{"formula": "InPa2S6", "sg": "P-3, #147", "xc": "r2SCAN+rVV10", "net magnetic moment μ [μB/atom]": 0.00}
{"formula": "Hf2NbFe", "sg": "P4/nmm, #129", "xc": "DFT-r2SCAN", "remark": "the magnetic order is undecided", "net magnetic moment μ [μB/atom]": 0.21}
{"formula": "Zn2S3", "sg": "P-6m2, #187", "xc": "r2SCAN+rVV10", "net magnetic moment μ [μB/atom]": 0.00}
{"formula": "Ni2Rh2O5", "sg": "P321, #150", "xc": "r2SCAN+U", "net magnetic moment μ [μB/atom]": 0.00}
{"formula": "Cs3Ag3Bi2", "sg": "R-3m, #166", "xc": "DFT-r2SCAN", "net magnetic moment μ [μB/atom]": 0.00}
{"formula": "Mg3MoN4", "sg": "Pmmn, #59", "xc": "DFT-r2SCAN", "net magnetic moment μ [μB/atom]": 0.00}
{"formula": "Hg5Ga2S8", "sg": "I-4m2, #119", "xc": "r2SCAN+rVV10", "net magnetic moment μ [μB/atom]": 0.00}
{"formula": "YBO3", "sg": "R-3c, #167", "xc": "r2SCAN+U", "net magnetic moment μ [μB/atom]": 0.00}
{"formula": "chalcopyrite BeSnP2", "xc": "DFT-r2SCAN", "net magnetic moment μ [μB/atom]": 0.00}
{"formula": "La2MnIrN4", "sg": "I41/a, #88", "xc": "DFT-r2SCAN", "remark": "the magnetic order is undecided", "net magnetic moment μ [μB/atom]": 0.00}
{"formula": "LiAl(CN2)2", "sg": "Pbcn", "xc": "DFT-r2SCAN", "net magnetic moment μ [μB/atom]": 0.00}
{"formula": "FeAl2B2", "sg": "P4/mbm, #127", "xc": "DFT-PBEsol", "net magnetic moment μ [μB/atom]": 0.00}
{"formula": "InHf3N5", "sg": "Cmcm", "xc": "DFT-r2SCAN", "net magnetic moment μ [μB/atom]": 0.00}
{"formula": "Sr5P2O2", "sg": "Cmcm", "xc": "DFT-r2SCAN", "net magnetic moment μ [μB/atom]": 0.00}
{"formula": "BiMnV2Te2", "sg": "P-3m1, #164", "xc": "r2SCAN+rVV10", "net magnetic moment μ [μB/atom]": 0.69}
{"formula": "Co2CuGe3", "sg": "Pnma, #62", "xc": "DFT-r2SCAN", "remark": "the magnetic order is undecided", "net magnetic moment μ [μB/atom]": 0.06}
{"formula": "AgAlI4", "sg": "I-4, #82", "xc": "DFT-r2SCAN", "net magnetic moment μ [μB/atom]": 0.00}
{"formula": "Mn4IrPt2Ga", "sg": "I-4m2, #119", "xc": "DFT-r2SCAN", "net magnetic moment μ [μB/atom]": 0.00}
{"formula": "BaZnSb2O5", "sg": "Pbcm", "xc": "DFT-r2SCAN", "net magnetic moment μ [μB/atom]": 0.00}
{"formula": "CuHgPo2", "sg": "R-3m", "xc": "r2SCAN+rVV10", "net magnetic moment μ [μB/atom]": 0.00}
{"formula": "Ag2TaSbO6", "sg": "P21/c, #14", "xc": "r2SCAN+rVV10", "net magnetic moment μ [μB/atom]": 0.00}
{"formula": "Mn3Si8B48", "sg": "Pm, #6", "xc": "DFT-r2SCAN", "remark": "the magnetic order is undecided", "net magnetic moment μ [μB/atom]": 0.08}
{"formula": "Nb2S5", "sg": "Pmma, #51", "xc": "r2SCAN+rVV10", "net magnetic moment μ [μB/atom]": 0.00}
{"formula": "Cs5BaMg6Mn6Bi12", "sg": "Pmmm, #47", "xc": "DFT-r2SCAN", "net magnetic moment μ [μB/atom]": 0.83}